Calculated properties

- C2H2 adsorbed on Ru/Si-terminated CsCl-type RuSi(110): detailed balance with unit sticking on r2SCAN+rVV10//rev-vdW-DF2 (remark: the same calculation in rev-vdW-DF2 missed its lab check on binding energies) log10 of the desorption rate constant in s⁻¹ (200 °C) -4.1, log10 of the desorption rate constant in s⁻¹ (300 °C) -0.4, log10 of the desorption rate constant in s⁻¹ (400 °C) 2.2
- amorphous InGaZnO4 of low density (5.24 g/cm³), O atom (bonded to 1 In and 3 Zn; 2.84 Å from the defect) at an O vacancy holding two H (charge +2; as one H on metal and a hydroxyl; the missing O was bonded to 1 In, 1 Ga and 1 Zn; nearest metals Ga at 1.6 Å, Zn at 2.0 Å, Zn at 3.0 Å, In at 3.0 Å and In at 3.6 Å): HSE06 on r2SCAN geometries (remark: such values missed their lab check; a learned potential made the glass) quadrupole coupling C_Q of ¹⁷O 2.78 MHz
- gaseous GeBr2I, name: dibromoiodogermyl radical: ωB97M-V//ωB97X-D3(BJ) Br 4p share of the orbital emptied by vertical ionization 31 %, Ge 4p share of the orbital emptied by vertical ionization 24 %, I 5p share of the orbital emptied by vertical ionization 23 %, Ge 4s share of the orbital emptied by vertical ionization 20 %, root-mean-square radius of the orbital emptied by vertical ionization 2.3 Å
- bare anatase TiO2(101), etch step *OH + *OH → *O + H2O(g) (H2O forming from OH and a neighbouring OH; once the site has reacted with 2 HCl), 1.16 nm² cell: RPBE//r2SCAN+rVV10 (remark: not checked against measurements; the initial surface may have a lower form) activation barrier 0.81 eV
- zinc-blende GaSb in F-43m, interstitial Cu: HSE06 (remark: a lower state may be missing; this method missed its lab check) highest stable charge 1 e
- 4H-carborundum in P6<sub>3</sub>mc, hexagonal, C-on-Si antisite defect paired with a C-on-Si antisite defect, 4H polytype, +2 charge state, C1 symmetry: PBEsol at r2SCAN's lattice (remark: the structure may be metastable in r2SCAN; the structure changed as it relaxed; further local modes may be missing) bond length C-C (the shortest at the defect) 1.508 Å, mean distance from C to 3 C neighbours (for the defect's C with the longer distance to its nearest C) 1.523 Å
- amorphous In-Zn mixed oxide with a molar In-to-Zn ratio of 5:1, O vacancy (charge +1; the missing O was bonded to 3 In; nearest metals In at 2.3 Å, In at 2.4 Å, In at 2.8 Å, In at 3.0 Å and In at 3.2 Å): LAK on r2SCAN geometries (remark: not checked against measurements; a learned potential made the glass; it may ionize in a larger cell; this form is never the stable one in HSE06) standard deviation of the whole ESR pattern from In, Ga and H hyperfine splittings 437.7 mT, standard deviation of the whole ESR pattern from In, Ga and H hyperfine splittings (without the nucleus that adds most) 30.4 mT, participation ratio of the spin (as a share of a cell of about 170 atoms) 0.048
- the reaction Ni(CH2CHCH2)Cp(g) + SiH3CH3(g) → NiSi(s) + CpH(g) + CH3CHCH2(g) + 1/2 H2(g) + CH3(g): ωB97M-V with measured sublimation enthalpies and rev-vdW-DF2's formation energy of the solid (remark: this method missed its lab check) reaction enthalpy at 298 K -0.60 eV
- freestanding monolayer h-BN with adsorbed F<sub>2</sub>, coverage 0.74 per nm², reacted: split into F (on N) and F (on B), 1 F-F bond opened: ωB97M-V//r2SCAN+rVV10 (remark: not checked against measurements; other products may be lower) reactive adsorption energy from the gas (negative if exothermic) -1.63 eV
- free pair of neutral phosphorus and iridium atoms, lowest state found, referenced to the free atoms: scalar-relativistic CCSD(T) (remark: not checked against measurements) interaction energy (0.5 Å apart) 1624.4 eV, interaction energy (0.6 Å apart) 897.4 eV, interaction energy (0.7 Å apart) 530.7 eV, interaction energy (0.8 Å apart) 324.3 eV
- amorphous Al<sub>2</sub>O<sub>3</sub> film surface with an areal OH density of 7.2/nm², reaction [C4H10O3P]* + Mo(PhEt)2 → [C4H10O3P]Mo(PhEt)* + PhEt (Mo(PhEt)2 = bis(ethylbenzene)molybdenum) at a full inhibitor layer of butylphosphonic acid (bound by BuPO3H2 + OH* → PC4H10O3* + H2O; 5.4 per nm²), less one molecule per cell,, supercell area of 1.11 nm²: r2SCAN+rVV10 (remark: not checked against measurements; one patch of a glass that a learned potential made; the reference layer relaxed to a lower form; the separated products may be too high; the slab has a lower form) reaction energy (from the separated reactants to the separated products) 2.14 eV
- Ga<sub>2</sub>O<sub>3</sub> with an amorphous structure, Ga atom (bonded to 5 O; 3.22 Å from the defect) at an O vacancy holding two H (charge +2; as one H on metal and a hydroxyl; the missing O was bonded to 3 Ga; nearest metals Ga at 1.8 Å, Ga at 1.9 Å, Ga at 2.2 Å, Ga at 2.8 Å and Ga at 2.9 Å): r²SCAN (remark: not checked against measurements; a learned potential made the glass; without the cell's charged background, about 0.2 eV higher per unit of positive charge; with the core hole its sign may differ) initial-state Ga 1s binding-energy shift (relative to its element's mean in the defect-free film) 0.47 eV, initial-state Ga 1s binding-energy shift (relative to the same atom without the defect) 0.27 eV
- tetragonal strontium titanium oxide in I4/mcm, tetragonal, Al on the Ti site, charge 0, spin 1/2, about C1 symmetry, nucleus: O with 1 Al at 1.90 Å, 1 Ti at 1.96 Å and 4 Sr at 2.75 to 2.78 Å, 2.61 Å from the atom with the most spin: DD-PBE0 on HSE06 geometries (remark: this charge is never the stable one; some of the distortion may be the host's own; the sign means little, as η is near 1) quadrupole coupling eQVzz/h of ¹⁷O 2.16 MHz
- OH-terminated α-cristobalite SiO<sub>2</sub>(101) (4.9 single silanols/nm²), etch step (*NH)(*O)2SiF + HF(g) + HF(g) → (*O)2SiF2···*NH2 + HF(g) (HF adding across the Si-N back bond, with a second HF as the proton's relay; NH in place of one of the site's O neighbours), cell area 1.63 nm²: r2SCAN+rVV10 (remark: this method missed its lab check on barriers; a better way to the gas may need less) overall barrier (largest rise from any state to a later one, desorption included) 0.72 eV
- TiO<sub>2</sub>:Ba,F (rutile, 1 Ba_Ti + 2 F_O in 16 f.u.), lowest-energy ordering found, stress-free lattice, symmetry P1, ideal rutile axes chosen so that a ≤ b, single domain, mechanically clamped response at 0 K: LDA (remark: the same calculation in r2SCAN+rVV10 missed its lab check; the rutile cell is partly reconstructed; the rutile cell can't hold a distortion that may lower it; the cell is polar, so this may be a frozen ferroelectric's response; undoped rutile TiO2 comes out much too soft) mean static permittivity 148, static permittivity along a 98.5, static permittivity along b 92.3, static permittivity along c 253
- Al<sub>3</sub>Sc (L12, Cu3Au structure type), Σ5 (210)[001] symmetric tilt GB, Co on Al site, substitutional at the most compressed Al site, one solute per 1.12 nm²: r²SCAN (remark: not checked against measurements) segregation energy from a substitutional site in bulk Al3Sc (negative if bound) -0.27 eV
- bare TiN(100), O atom (bonded to H and O, and to Ti of the surface) of intact adsorbed H2O2, coverage 0.86 per nm²: r2SCAN ΔSCF on r2SCAN+rVV10 geometries (remark: its lab check passed, but had no case like this; at best metastable, as a reacted form is lower) core-level O 1s binding energy (from the Fermi level, calibrated to one measured line) 533.57 eV
- hydrogen interstitial (H_i) in amorphous In-Zn oxide with In:Zn = 1:1, number of atoms: 162, sample index: 6: r2SCAN + transition-state theory (remark: a learned potential made the glass; not checked against measurements) ratio of the proton's diffusivity to the deuteron's (at 100 °C) 2.8, ratio of the proton's diffusivity to the deuteron's (at 200 °C) 2.4, ratio of the proton's diffusivity to the deuteron's (at 300 °C) 2.1, ratio of the proton's diffusivity to the deuteron's (at 400 °C) 1.9
- splitting of a free VI<sub>2</sub> molecule into neutral VI and I fragments: ωB97M-V//ωB97X-D3(BJ) (remark: not checked against measurements) bond dissociation energy at 0 K 3.17 eV
- near-interfacial Si DB (three back bonds to C) with added H in a stack of SiO<sub>2</sub> on (11-20)-face 4H-SiC, Δz = 0.8 Å into 4H-SiC from interface 1: HSE06 (remark: one site in one model; a lower structure may be missing; this method missed its lab check) binding energy (positive if bound) relative to interstitial H 6.8 Å into the 4H-SiC (Fermi level at the VBM of 4H-SiC) 0.62 eV, binding energy (positive if bound) relative to interstitial H 6.8 Å into the 4H-SiC (Fermi level at mid-gap of 4H-SiC) 3.76 eV, binding energy (positive if bound) relative to interstitial H 6.8 Å into the 4H-SiC (Fermi level at the CBM of 4H-SiC) 2.39 eV
- cubic platinum dialuminide in Fm-3m, cubic, F bound to the Pt vacancy, F coordinated by 2 Al, vacancy formation energy included, F from HF releasing H<sub>2</sub>, removed Pt referenced to elemental Pt: RPBE on rescaled r2SCAN geometries (remark: not checked against measurements) solution energy (without zero-point energy) 2.67 eV, solution energy (with zero-point energy from r2SCAN) 2.61 eV
- reactant complex for WCl<sub>5</sub> + B(OH)(OSiH<sub>3</sub>)<sub>2</sub> → W(OB(OSiH<sub>3</sub>)<sub>2</sub>)Cl<sub>4</sub> + HCl in the gas phase, doublet; second reactant: a molecular model of boron's hydroxyl; surface modeled: silica: PBE0-D3(BJ)//ωB97X-D3(BJ) (remark: not checked against measurements; strong spin-orbit coupling is left out) enthalpy at 298 K relative to the separated reactants -54.4 kJ/mol
- W-substitutional Ge in freestanding ML 2H-WS<sub>2</sub>: rev-vdW-DF2 (remark: such values missed their lab check) transition level above valence band (+1/0) -0.02 eV, transition level below conduction band (+1/0) 1.89 eV, transition level relative to the vacuum level (+1/0) -5.95 eV, transition level above valence band (0/-1) 0.93 eV, transition level below conduction band (0/-1) 0.94 eV, transition level relative to the vacuum level (0/-1) -5.00 eV
- amorphous mixed oxide of indium, gallium and zinc in the atomic proportions 2:1:1, O atom (bonded to 2 In and 1 Zn; 3.82 Å from the defect) at interstitial H (charge -1; as H on metal; nearest metals In at 1.9 Å, In at 1.9 Å, In at 2.9 Å, Zn at 3.3 Å and Ga at 3.4 Å): LAK on r2SCAN geometries (remark: such values missed their lab check; a learned potential made the glass; usually not the lowest form at this charge; the sign means little, as η is near 1) quadrupole coupling C_Q of ¹⁷O -4.72 MHz
- the gas-phase protolysis Pt(CH2CHCH2)2 + N2H4 → Pt(CH2CHCH2)(NH2NH) + CH3CHCH2: ωB97M-V//ωB97X-D3(BJ) Eckart tunneling factor at the highest transition state (100 °C) 2.3, Eckart tunneling factor at the highest transition state (200 °C) 1.7, Eckart tunneling factor at the highest transition state (300 °C) 1.4, Eckart tunneling factor at the highest transition state (400 °C) 1.3
- fluorinated wz-ZnO(10-10), 11.9 F nm⁻², reaction Zn(OH)* + F* + H2O(g) → Zn(OH)2* + HF(g) at a top Zn atom (originally bonded to 4 F and 1 O), cell area 1.34 nm²: r2SCAN+rVV10 (remark: not checked against measurements; the surface is metastable, as it has a lower form) reaction energy of the ligand's uptake 0.10 eV
- loss of one Cl atom from adsorbed SiH<sub>3</sub>Cl to the Mo(110) surface, leaving SiH<sub>3</sub>* and Cl*: RPBE//rev-vdW-DF2 (remark: not checked against measurements) reaction energy (each species adsorbed separately) -0.74 eV
- AlN(10-10), with one F on each top Al and one H on each top N, after adsorbing 2.2 HF per nm², cell area 0.93 nm²: r2SCAN+rVV10 (remark: a rebuilt layer, which a real surface needn't reach) number of broken back bonds in the cell 5
- loss of one H atom from adsorbed CH<sub>3</sub>NH<sub>2</sub> to the surface, forming CH<sub>3</sub>NH* and H*, on Si-terminated WSi<sub>2</sub>(112) in the tetragonal phase: rev-vdW-DF2 (remark: not checked against measurements) reaction energy (each species adsorbed separately) -0.54 eV
- C<sub>2</sub>F<sub>5</sub>CH=CH<sub>2</sub> → CF<sub>3</sub>CF<sub>2</sub>CHCH + H (gas phase), parent molecule: 3,3,4,4,4-pentafluoro-1-butene: r2SCAN-D4//ωB97X-D3(BJ) (remark: not checked against measurements) bond dissociation energy at 0 K 4.56 eV
- homogeneous gas reaction in which MoF<sub>6</sub> and Zn(C<sub>2</sub>H<sub>5</sub>)<sub>2</sub> swap ligands to yield Mo(C<sub>2</sub>H<sub>5</sub>)F<sub>5</sub> and Zn(C<sub>2</sub>H<sub>5</sub>)F: transition-state theory with Eckart tunneling on r2SCAN-D4//ωB97X-D3(BJ) (remark: not checked against measurements) log10 of the rate constant in cm³ molecule⁻¹ s⁻¹ (100 °C, high-pressure limit) -18.5, log10 of the rate constant in cm³ molecule⁻¹ s⁻¹ (200 °C, high-pressure limit) -17.8, log10 of the rate constant in cm³ molecule⁻¹ s⁻¹ (300 °C, high-pressure limit) -17.4, log10 of the rate constant in cm³ molecule⁻¹ s⁻¹ (400 °C, high-pressure limit) -17.0
- Nb_Mo with adjacent adsorbed H in monolayer 2H-MoS<sub>2</sub> without substrate: rev-vdW-DF2 most stable charge with Fermi level in mid gap 0.00 e